{"formula": "MoS2 (molybdenum disulfide)", "sg": "P63/mmc", "case": "Va_S", "xc": "r²SCAN+rVV10 with HSE06 band edges", "remark": "The perfect crystal gains by a distortion that a defect or a carrier set off in another calculation, so it is probably unstable at 0 K, and these numbers are for the undistorted form", "ε(0/-) − Ev [eV]": 1.36, "Ec − ε(0/-) [eV]": 0.38, "ε(-/2-) − Ev [eV]": 1.72, "Ec − ε(-/2-) [eV]": 0.03}
{"formula": "NaP15", "sg": "P-1", "case": "Va_P, 2i, frac. coords. 0.11 0.91 0.35, growth conditions minimizing the defect's E_form", "xc": "r²SCAN+rVV10 with HSE06 band edges", "remark": "further charges may be stable", "defect formation energy at mid-gap [eV]": 1.48}